DFT results

formula  space group  functional  E_g (r2SCAN+SOC) [eV]  lab value
Ag4TiSe4  I-42m, tetragonal  r2SCAN+SOC  1.28  -
Ca2PtO4  Pbam  r2SCAN+SOC  1.46  -
ZnInF3  Cmcm, orthorhombic  r2SCAN+SOC  0.41  -
LiUNbO6  P21/c, monoclinic  r2SCAN+SOC  1.96  -
CeSe4Cl6  P-1  r2SCAN+SOC  1.51  -
Al5As2PSe3  Pmm2, orthorhombic  r2SCAN+SOC  1.51  -
C14H13AgBF4N5  P-1, triclinic  r2SCAN+SOC  2.13  -
CsAg2TaS4  Ama2, orthorhombic  r2SCAN+SOC  2.42  -
Sr3GeAs4  Pnma, orthorhombic  r2SCAN+SOC  0.86  -
Cs2PuO5  P4/mmm, tetragonal  r2SCAN+SOC  0.12  -
C6H8O4Zn  P2/c, monoclinic  r2SCAN+SOC  5.47  -
YInSnBr6  P312, trigonal  r2SCAN+SOC  2.90  -
ullmannite-type IrSbSe  P213, cubic  r2SCAN+SOC  1.40  -
CdInBr3  Pnma, orthorhombic  r2SCAN+SOC  2.28  -
NaLuO2  R-3m  r2SCAN+SOC  4.19  -
Sr2BiSbO6  C2/m  r2SCAN+SOC  2.31  -
pyrochlore La2Ti2O7  Fd-3m, cubic  r2SCAN+SOC  3.26  La2Ti2O7 (monoclinic perovskite, P21): band gap 3.8 eV
C11H14ClNO3S  P-1, triclinic  r2SCAN+SOC  4.02  -
K6AuBr5  C2/m, monoclinic  r2SCAN+SOC  4.25  -
Rb3Na2NpO6  C2/m, monoclinic  r2SCAN+SOC  1.19  -
LiBaB3S6  Cc, monoclinic  r2SCAN+SOC  3.13  -
rutile SnO2  P42/mnm  r2SCAN+SOC  1.77  band gap 3.7 eV (rutile, 0 K)
Tl2TeCl6  Fm-3m, cubic  r2SCAN+SOC  2.51  -
LiGe3P3  Pmc21, orthorhombic  r2SCAN+SOC  1.11  -
NaTl2GaF6  Fm-3m  r2SCAN+SOC  4.66  -
Rb2Tl2CdF6  C2/m  r2SCAN+SOC  3.98  -
Li2ZnH4  Pnma, orthorhombic  r2SCAN+SOC  3.80  -
Rb2PbSeS  P21/m  r2SCAN+SOC  1.34  -
SrGe2O5  P-1, triclinic  r2SCAN+SOC  3.21  -
C5H6Br2N2O2  Pnma, orthorhombic  r2SCAN+SOC  3.13  -
Mg2GeSe4  I-42m, tetragonal  r2SCAN+SOC  2.36  Mg2GeSe4 (orthorhombic, Pnma): band gap 2.02 eV (single crystal)
CeCdAsN  P4/nmm, tetragonal  r2SCAN+SOC  0.18  -